Calculated properties

GaAlHgSe2Te2 (C2, monoclinic) by HSE06 => excess enthalpy over a mechanical mixture of C2 HgGa2Se2Te2 and C2 HgAl2Se2Te2 1.504 meV atom⁻¹